First-principles data

We ran r2SCAN+rVV10 on the band of the skeletal bend at Ru bonded to C and 9 Ru (mixed with the skeletal bend at CH bonded to two C, Pt and Ru; skeletal bend at C bonded to three C and Pt; one mode per cell) at the reacting site after the step Pt(MeCp)Me3 → C9H15Pt* + H* (Pt(MeCp)Me3 dissociates at a C-H bond of the ring's methyl) on clean Ru(0001) surface (1.0 nm² cell) (remark: such values missed their lab check in r2SCAN+rVV10; the product may have lower forms) and found that its harmonic normal-mode frequency is 624 cm^-1 and its harmonic wavenumber after deuteration (H → D) is 594 cm^-1. When the band of the rock of CH3 bonded to C (mixed with the twist of CH2 bonded to C and Zn; the lower in wavenumber of 2 such; 2 modes per cell) at the reacting site after the step O-H* + ZnEt2 → O-ZnEt* + C2H6 on a-InGaZnO4 terminated by OH at an areal density of 6.9 nm⁻² (1.2 nm² cell) is calculated with r2SCAN+rVV10 (remark: such values missed their lab check in r2SCAN+rVV10; one small patch, and a learned potential made the glass; noisy force constants; the product may have lower forms), the intensity-weighted harmonic frequency ΣI_iω_i/ΣI_i is 955 cm^-1 and the harmonic wavenumber after deuteration (H → D) is 703 cm^-1. When a gain peak (mostly the antisymmetric C-H stretch of CH2 bonded to C and O) in the infrared difference spectrum (after less before, reacting groups only, field normal to the surface, 20 cm-1 line width) of the step O-H* + Hf(OEt)4 → O-Hf(OEt)3* + EtOH on hydroxylated (101) face of α-cristobalite SiO2 with 4.9 OH nm⁻² present as single silanols (1.6 nm² cell) is calculated with r2SCAN+rVV10 (remark: such values missed their lab check in r2SCAN+rVV10; the product may have lower forms), the harmonic normal-mode frequency is 3020 cm^-1. We ran r2SCAN+rVV10 on the band of the symmetric Mo-C stretch of C bonded to two C and two Mo (mixed with the symmetric Mo-C stretch of CH bonded to two C and two Mo; skeletal bend at CH bonded to two C and two Mo; one mode per cell) at the reacting site after the step C5H5* → C5H4* + H* (earlier: Cp is adsorbed alone) on clean Mo(110) surface (1.1 nm² cell) (remark: such values missed their lab check in r2SCAN+rVV10; the product may have lower forms) and found that its harmonic normal-mode frequency is 402 cm^-1 and its harmonic wavenumber after deuteration (H → D) is 394 cm^-1.